Simulation summary

* uncovered W(100) substrate, one impact of a neutral 25 eV He atom, incidence: normal, impact parameters: 1.41 Å and 1.74 Å (two first-layer W atoms), slab temperature: 0 K, depth origin: topmost host atom, positive downward: r2SCAN molecular dynamics (remark: one trajectory, not a mean) instantaneous separation r between the projectile and its nearest neighbour at 12.4 fs 1.17 Å, instantaneous separation r between the projectile and its nearest neighbour at 13.4 fs 1.07 Å, instantaneous separation r between the projectile and its nearest neighbour at 21.9 fs 1.22 Å, instantaneous separation r between the projectile and its nearest neighbour at 29.8 fs 1.84 Å, instantaneous separation r between the projectile and its nearest neighbour at 34.1 fs 2.47 Å, instantaneous separation r between the projectile and its nearest neighbour at 40.3 fs 3.70 Å
* Si(100)-2×1 fully covered by Cl-Si-Si-Cl dimers, one impact of a neutral 25 eV Ar atom, incident along the normal, aimed at a point 0.1 Å from the middle of the widest gap between the top atoms, on a line that passes 1.90 Å from Si 1.2 Å below the top and 0.15 Å from Si 2.5 Å below the top, slab at 0 K, depths below the host's highest atom, negative above it: r2SCAN molecular dynamics (remark: one trajectory, not a mean) instantaneous separation r between the projectile and its nearest neighbour at 1.2 fs 3.72 Å, instantaneous separation r between the projectile and its nearest neighbour at 7.1 fs 3.28 Å, instantaneous separation r between the projectile and its nearest neighbour at 13 fs 2.93 Å, instantaneous separation r between the projectile and its nearest neighbour at 19 fs 2.69 Å, instantaneous separation r between the projectile and its nearest neighbour at 25.1 fs 2.63 Å, instantaneous separation r between the projectile and its nearest neighbour at 31.2 fs 2.74 Å
* uncovered Pt(111) substrate, one impact of a neutral 4 eV Xe atom, incident axis tilted 45° from the surface normal, two top-layer Pt atoms 1.59 and 1.69 Å off axis, slab T = 0 K, depth from the top host atom (+ below, − above): r2SCAN molecular dynamics (remark: one trajectory, not a mean) instantaneous separation r between the projectile and its nearest neighbour at 143.3 fs 2.36 Å, instantaneous separation r between the projectile and its nearest neighbour at 173.3 fs 2.59 Å, instantaneous separation r between the projectile and its nearest neighbour at 245.3 fs 3.15 Å, instantaneous separation r between the projectile and its nearest neighbour at 281.3 fs 3.41 Å, instantaneous separation r between the projectile and its nearest neighbour at 317.3 fs 3.76 Å, instantaneous separation r between the projectile and its nearest neighbour at 389.3 fs 4.51 Å
* surface-fluorinated monoclinic HfO₂(1̄11) (F areal density 18.3 nm⁻²), one impact of a neutral 50 eV Ar atom, θ = 0° from the surface normal, impact parameter b = 1.14 Å (F, height 1.0 Å) and 1.30 Å (Hf, depth 0.5 Å), T_slab = 0 K, depth = 0 at the topmost host atom, negative above: r2SCAN molecular dynamics (remark: one trajectory, not a mean) instantaneous separation r between the projectile and its nearest neighbour at 0.6 fs 3.29 Å, instantaneous separation r between the projectile and its nearest neighbour at 4.6 fs 2.70 Å, instantaneous separation r between the projectile and its nearest neighbour at 8.7 fs 2.16 Å, instantaneous separation r between the projectile and its nearest neighbour at 12.9 fs 1.71 Å, instantaneous separation r between the projectile and its nearest neighbour at 17.4 fs 1.60 Å, instantaneous separation r between the projectile and its nearest neighbour at 22.4 fs 2.00 Å
* uncovered Mo(110) substrate, one impact of a neutral 5 eV Cl atom, normal incidence, aimed 0.1 Å from the topmost Mo atom, impact parameters 0.10 Å to top-layer Mo and 1.47 Å to Mo lying 2.1 Å below the top, slab temperature 0 K, depth measured from the topmost host atom (negative above it): r2SCAN molecular dynamics (remark: one trajectory, not a mean) instantaneous separation r between the projectile and its nearest neighbour at 69.9 fs 3.83 Å, instantaneous separation r between the projectile and its nearest neighbour at 89.8 fs 4.31 Å
* restructured a-Si₃N₄ with NH₂ and NH, one impact of a neutral 15 eV Ar atom, incident along the normal, aimed at a point 0.1 Å from the highest Si atom, on a line that passes 0.60 Å from H 0.7 Å above the top and 0.66 Å from N at the top, slab at 0 K, depths below the host's highest atom, negative above it: r2SCAN molecular dynamics (remark: one trajectory, not a mean; a learned potential made the glass) instantaneous separation r between the projectile and its nearest neighbour at 1.3 fs 3.00 Å, instantaneous separation r between the projectile and its nearest neighbour at 8.8 fs 2.38 Å, instantaneous separation r between the projectile and its nearest neighbour at 16.3 fs 1.84 Å, instantaneous separation r between the projectile and its nearest neighbour at 24.8 fs 1.87 Å, instantaneous separation r between the projectile and its nearest neighbour at 29 fs 1.92 Å, instantaneous separation r between the projectile and its nearest neighbour at 36.1 fs 2.12 Å
* (0001) plane of graphite, one impact of a neutral 5 eV Ar atom, incident axis tilted 60° from the surface normal, two top-layer C atoms 1.42 and 1.17 Å off axis, slab T = 0 K, depth from the top host atom (+ below, − above): r2SCAN molecular dynamics (remark: one trajectory, not a mean) instantaneous separation r between the projectile and its nearest neighbour at 72.8 fs 2.58 Å, instantaneous separation r between the projectile and its nearest neighbour at 88.4 fs 2.80 Å, instantaneous separation r between the projectile and its nearest neighbour at 104 fs 3.09 Å, instantaneous separation r between the projectile and its nearest neighbour at 119.6 fs 3.26 Å, instantaneous separation r between the projectile and its nearest neighbour at 150.7 fs 3.46 Å, instantaneous separation r between the projectile and its nearest neighbour at 166.3 fs 3.68 Å
* bare Ge(100), with buckled dimers (p(2×2)), one impact of a neutral 25 eV Ar atom, incident along the normal, on a line that passes 0.78 Å from Ge 3.0 Å below the top and 1.28 Å from Ge 4.4 Å below the top, slab at 0 K, depths below the host's highest atom, negative above it: r2SCAN molecular dynamics (remark: one trajectory, not a mean) instantaneous separation r between the projectile and its nearest neighbour at 39.1 fs 1.70 Å, instantaneous separation r between the projectile and its nearest neighbour at 40.9 fs 1.67 Å, instantaneous separation r between the projectile and its nearest neighbour at 58.5 fs 2.21 Å, instantaneous separation r between the projectile and its nearest neighbour at 102.2 fs 2.95 Å, instantaneous separation r between the projectile and its nearest neighbour at 138.3 fs 3.17 Å, instantaneous separation r between the projectile and its nearest neighbour at 161.5 fs 4.00 Å
* Si0.5Ge0.5(100)-(2×1), with one Cl on each dimer atom, one impact of a neutral 25 eV Ar atom, incident along the normal, on a line that passes 0.53 Å from Cl 2.0 Å above the top and 1.22 Å from Ge at the top, slab at 0 K, depths below the host's highest atom, negative above it: r2SCAN molecular dynamics (remark: one trajectory, not a mean) instantaneous separation r between the projectile and its nearest neighbour at 43.2 fs 2.41 Å, instantaneous separation r between the projectile and its nearest neighbour at 55.9 fs 2.36 Å, instantaneous separation r between the projectile and its nearest neighbour at 87.9 fs 2.78 Å, instantaneous separation r between the projectile and its nearest neighbour at 118.9 fs 3.18 Å, instantaneous separation r between the projectile and its nearest neighbour at 133.9 fs 3.28 Å, instantaneous separation r between the projectile and its nearest neighbour at 163.9 fs 3.80 Å
* amorphous SiO₂ with 1.4 free OH groups per nm², one impact of a neutral 25 eV H atom, incident along the normal, aimed at a point 0.1 Å from the highest Si atom, on a line that passes 1.28 Å from O at the top and 1.96 Å from H 0.1 Å above the top, slab at 0 K, depths below the host's highest atom, negative above it: r2SCAN molecular dynamics (remark: the pseudopotentials make the closest collision's repulsion too low; one trajectory, not a mean; a learned potential made the glass) instantaneous separation r between the projectile and its nearest neighbour at 0.1 fs 2.82 Å, instantaneous separation r between the projectile and its nearest neighbour at 1 fs 2.28 Å, instantaneous separation r between the projectile and its nearest neighbour at 2 fs 1.79 Å, instantaneous separation r between the projectile and its nearest neighbour at 2.9 fs 1.43 Å, instantaneous separation r between the projectile and its nearest neighbour at 3.9 fs 0.98 Å, instantaneous separation r between the projectile and its nearest neighbour at 4.6 fs 0.71 Å
* monolayer of MoS2, one impact of a neutral 25 eV He atom, incident along the normal, aimed at a point 0.1 Å from the highest Mo atom, on a line that passes 1.77 Å from S at the top and 1.80 Å from S at the top, slab at 0 K, depths below the host's highest atom, negative above it: r2SCAN molecular dynamics (remark: one trajectory, not a mean) instantaneous separation r between the projectile and its nearest neighbour at 0.4 fs 2.96 Å, instantaneous separation r between the projectile and its nearest neighbour at 2.3 fs 2.47 Å, instantaneous separation r between the projectile and its nearest neighbour at 4.2 fs 2.07 Å, instantaneous separation r between the projectile and its nearest neighbour at 6.1 fs 1.83 Å, instantaneous separation r between the projectile and its nearest neighbour at 8.3 fs 1.35 Å, instantaneous separation r between the projectile and its nearest neighbour at 10.2 fs 0.99 Å
* uncovered Cu(111) substrate, one impact of a neutral 35 eV Ar atom, normal incidence, aimed 0.1 Å from the topmost Cu atom, impact parameters 0.10 Å to top-layer Cu and 1.36 Å to Cu lying 2.1 Å below the top, slab temperature 0 K, depth measured from the topmost host atom (negative above it): r2SCAN molecular dynamics (remark: one trajectory, not a mean) instantaneous separation r between the projectile and its nearest neighbour at 1 fs 3.97 Å, instantaneous separation r between the projectile and its nearest neighbour at 6 fs 3.32 Å, instantaneous separation r between the projectile and its nearest neighbour at 11 fs 2.67 Å, instantaneous separation r between the projectile and its nearest neighbour at 16 fs 2.03 Å, instantaneous separation r between the projectile and its nearest neighbour at 21.4 fs 1.42 Å, instantaneous separation r between the projectile and its nearest neighbour at 23.9 fs 1.31 Å
* uncovered Ru(0001) substrate, one impact of a neutral 15 eV Ar atom, normal incidence, aimed 0.1 Å from the topmost Ru atom, impact parameters 0.10 Å to top-layer Ru and 1.48 Å to Ru lying 2.0 Å below the top, slab temperature 0 K, depth measured from the topmost host atom (negative above it): r2SCAN molecular dynamics (remark: one trajectory, not a mean) instantaneous separation r between the projectile and its nearest neighbour at 1.3 fs 4.14 Å, instantaneous separation r between the projectile and its nearest neighbour at 8.9 fs 3.49 Å, instantaneous separation r between the projectile and its nearest neighbour at 16.6 fs 2.84 Å, instantaneous separation r between the projectile and its nearest neighbour at 24.3 fs 2.19 Å, instantaneous separation r between the projectile and its nearest neighbour at 34.9 fs 1.61 Å, instantaneous separation r between the projectile and its nearest neighbour at 54.8 fs 2.90 Å